Computed values

* glassy TiSi2O6, one triplet O2 molecule, at one cell's bottleneck, in a ring of 3 Ti, 3 Si and 6 O atoms, centred 2.09 Å from the nearest atom of the undisturbed glass, closest contact O to O 2.54 Å: r²SCAN on r²SCAN+rVV10 geometries (remark: not checked against measurements; a learned potential made the glass; the search can miss sites where the gas takes an electron or reacts) ETS − E_gas for permeation (TS: highest point of the easiest path through the glass, gas: free-gas reference state) 1.00 eV, bottleneck energy of the easiest diffusion path through the glass, relative to the most stable site 1.11 eV